First-principles data

At the r2SCAN+rVV10 level, polar orthorhombic Hf₀.₅Zr₀.₅O₂ with Ti substituting for 6.25% of the cations ((001) film, 0% biaxial strain, Hf₁₅Zr₁₅Ti₂O₆₄ SQS cell, homogeneous polarization switching with polar and spacer layers interchanged) shows a volume per cation site (at the transition state) of 33.31 Å³ and a calculated band gap (at the transition state) of 3.61 eV.
According to r2SCAN+rVV10, NaCl-type GaN with 25% Zn and 25% Zr substitution on the cation sublattice (zero external stress, random alloy modelled by one Ga₂₄Zn₁₂Zr₁₂N₄₈ SQS) has a volume per cation site of 20.83 Å³.
According to r2SCAN+rVV10, polar o-Hf₀.₅Zr₀.₅O₂ with 6.25% of the cations replaced by Lu and 1.56% of the O sites left vacant as compensation ((001) layer biaxially strained by +2%, one Hf₁₅Zr₁₅Lu₂O₆₃ quasirandom cell, no configurational averaging) has a volume per cation site of 34.70 Å³, a mean polar displacement of the anions from their fluorite sites of 0.253 Å and a mean in-plane stress (positive if tensile) of 8.2 GPa.
According to r2SCAN+rVV10, charge-compensated Sm-doped tetragonal ZrO₂ (P42/nmc) with Sm on 12.5% of cation sites and vacancies on 3.12% of O sites (zero external stress, random alloy modelled by one Zr₂₈Sm₄O₆₂ SQS) has a volume per cation site of 34.31 Å³.
According to r2SCAN+rVV10, wurtzite GaN containing 16.7 at.% antimony relative to total cations (zero external stress, random alloy modelled by one Ga₄₀Sb₈N₄₈ SQS) has a volume per cation site of 24.15 Å³, a c/a ratio of 1.615 and a mean internal parameter u of 0.3717.
At the r2SCAN+rVV10 level, wurtzite Ga₀.₇₅Sc₀.₂₅N containing 16.7 at.% boron relative to total cations (zero external stress, random alloy modelled by one Ga₂₈Sc₁₂B₈N₄₈ SQS) shows a volume per cation site of 22.00 Å³, a c/a ratio of 1.586 and a mean internal parameter u of 0.3885.
At the r2SCAN+rVV10 level, (Zn, Mo)-codoped w-AlN with Zn on 37.5% and Mo on 12.5% of cation sites (zero external stress, random alloy modelled by one Al₂₄Zn₁₈Mo₆N₄₈ SQS) (remark: only r2SCAN+rVV10 found the lowest electronic state; an electronic state is unsure) shows a volume per cation site of 22.64 Å³, a c/a ratio of 1.593 and a mean internal parameter u of 0.3864.
At the r2SCAN+rVV10 level, rock salt AlN with La on 4.17% of the cation sites (stress-free, one quasi-random Al46La2N48 cell) shows a volume per cation site of 17.42 Å³.
At the r2SCAN+rVV10 level, wurtzite Al₀.₆₇Sc₀.₃₃N with Ca on 4.17% of the cation sites and O on 4.17% of the anion sites (zero pressure, single Al₃₀Sc₁₆Ca₂N₄₆O₂ SQS realization, lowest switching path found with all atoms free to move independently, 48 f.u.) shows a volume per cation site (at the transition state) of 23.37 Å³, a c/a ratio (at the transition state) of 1.449 and a calculated band gap (at the transition state) of 2.67 eV.
At the r2SCAN+rVV10 level, wurtzite AlN with Lu on 8.33% of the cation sites ((0001) film at +3% biaxial strain, one quasi-random Al44Lu4N48 cell, lowest unconstrained path found for polarization reversal in 48 formula units) shows a volume per cation site (at the transition state) of 22.52 Å³, a c/a ratio (at the transition state) of 1.514 and a calculated band gap (at the transition state) of 3.60 eV.
According to r2SCAN+rVV10, polar orthorhombic (Pca21) Hf0.5Zr0.5O2 with Al on 6.25% of the cation sites and compensating vacancies on 1.56% of the O sites ((111) film at +2% biaxial strain, one quasi-random Hf15Zr15Al2O63 cell) has a volume per cation site of 33.80 Å³, a mean polar displacement of the anions from their fluorite sites of 0.200 Å and a mean in-plane stress (positive if tensile) of 3.4 GPa.
At the r2SCAN+rVV10 level, charge-compensated Al-doped tetragonal Hf₀.₅Zr₀.₅O₂ (P42/nmc) with Al on 18.8% of cation sites and vacancies on 4.69% of O sites (zero external stress, random alloy modelled by one Hf₁₃Zr₁₃Al₆O₆₁ SQS) (remark: the tetragonal cell is distorted, and is tetragonal only on average) shows a volume per cation site of 32.35 Å³.